Calculations on a sheet of Hf3ZrSe8 (C2/m) (2 layers) with r2SCAN+D3(BJ) yield a nearest-neighbor distance averaged over all atoms of 2.665 angstrom, a thickness between the outermost atoms of 9.329 angstrom and an average interlayer distance d of 6.212 angstrom.

With DFT-r2SCAN, we obtain for ZrSi2 (Cmcm) a density of states within about 0.4 eV of the Fermi energy of 0.227 states/eV per atom.